Computed values

Formula	System	Functional	Remark	Zn 1s BE shift (initial state only) vs. mean Zn BE of the defect-free film [eV]	ΔEB(Zn 1s, initial state) with respect to the same site in the defect-free cell [eV]
a-InGaZnO (In:Ga:Zn = 1:4:1)	Zn atom (bonded to 5 O; to 4 O without the defect; 2.61 Å from the defect) at an O vacancy (charge +2; the missing O was bonded to 1 Ga and 2 Zn; nearest metals Ga at 2.2 Å, Zn at 2.4 Å, Zn at 2.6 Å, Ga at 3.2 Å and Ga at 3.5 Å)	r²SCAN	not checked against measurements; a learned potential made the glass; includes a lasting rearrangement of the glass; without the cell's charged background, about 0.2 eV higher per unit of positive charge; with the core hole its sign may differ	0.80	0.47
amorphous Ga-Zn oxide (Ga:Zn = 1:2)	Zn atom (neighbours O at 1.88, 1.95, 2.01 and 2.01 Å; nearest metal Zn at 2.89 Å; 2.44 Å from the defect) at interstitial H (charge +1; as a hydroxyl; nearest metals Zn at 2.4 Å, Zn at 2.4 Å, Zn at 2.4 Å, Ga at 2.6 Å and Zn at 2.8 Å)	r²SCAN	not checked against measurements; a learned potential made the glass; includes a lasting rearrangement of the glass; without the cell's charged background, about 0.2 eV higher per unit of positive charge; with the core hole its sign may differ	-0.40	-0.31
non-crystalline Ga-Zn oxide of metal composition Ga:Zn = 1:1	Zn atom (bonded to 4 O; 3.80 Å from the defect) at an O vacancy (charge +2; the missing O was bonded to 1 Ga and 2 Zn; nearest metals Zn at 1.9 Å, Ga at 2.4 Å, Zn at 2.4 Å, Ga at 2.7 Å and Zn at 2.8 Å)	r²SCAN	not checked against measurements; a learned potential made the glass; without the cell's charged background, about 0.2 eV higher per unit of positive charge; with the core hole its sign may differ	0.56	0.15
non-crystalline In-Zn oxide of metal composition In:Zn = 1:2	Zn atom (bonded to 4 O; 3.77 Å from the defect) at an O vacancy (charge +2; the missing O was bonded to 3 Zn; nearest metals Zn at 2.1 Å, Zn at 2.2 Å, Zn at 2.8 Å, Zn at 2.8 Å and Zn at 3.2 Å)	r²SCAN	not checked against measurements; a learned potential made the glass; without the cell's charged background, about 0.2 eV higher per unit of positive charge; with the core hole its sign may differ	-0.13	-0.15
non-crystalline Ga-Zn oxide of metal composition Ga:Zn = 1:5	Zn atom (bonded to 4 O; 3.63 Å from the defect) at an O vacancy holding one H (charge +1; as H on metal; the missing O was bonded to 1 Ga and 3 Zn; nearest metals Ga at 1.7 Å, Zn at 2.0 Å, Zn at 2.3 Å, Zn at 2.4 Å and Zn at 3.4 Å)	r²SCAN	not checked against measurements; a learned potential made the glass; without the cell's charged background, about 0.2 eV higher per unit of positive charge; with the core hole its sign may differ	-0.18	0.03
amorphous In-Ga-Zn oxide (In:Ga:Zn = 2:1:1)	Zn atom (bonded to 3 O; to 4 O without the defect; 3.50 Å from the defect) at an O vacancy with one H 2.1 Å away (charge -1; as H on metal; the missing O was bonded to 2 In and 1 Ga; the metals nearest to the vacant site are Ga at 1.5 Å, In at 1.7 Å, In at 2.3 Å, Ga at 3.8 Å and In at 3.9 Å)	r²SCAN	not checked against measurements; a learned potential made the glass; metals trap two of the electrons, and in HSE06 such forms are almost never as stable as charge +1; without the cell's charged background, about 0.2 eV higher per unit of positive charge; with the core hole its sign may differ	0.43	0.30
non-crystalline Ga-Zn oxide of metal composition Ga:Zn = 2:1	Zn atom (bonded to 3 O and 1 H; to 4 O without the defect; 1.65 Å from the defect) at an O vacancy holding two H (charge +2; as one H on metal and a hydroxyl; the missing O was bonded to 2 Ga and 1 Zn; nearest metals Zn at 1.7 Å, Ga at 1.8 Å, Ga at 3.1 Å, Ga at 3.3 Å and Ga at 3.3 Å)	r²SCAN	not checked against measurements; a learned potential made the glass; includes a lasting rearrangement of the glass; without the cell's charged background, about 0.2 eV higher per unit of positive charge; with the core hole its sign may differ	0.39	0.46
amorphous In-Ga-Zn oxide (In:Ga:Zn = 1:3:6)	Zn atom (bonded to 4 O; 2.81 Å from the defect) at an O vacancy holding two H (charge 0; as two H on metals; the missing O was bonded to 1 Ga and 3 Zn; nearest metals Ga at 1.6 Å, Zn at 2.1 Å, Zn at 2.2 Å, Zn at 2.7 Å and Zn at 3.4 Å)	r²SCAN	not checked against measurements; a learned potential made the glass; with the core hole its sign may differ	-0.08	0.01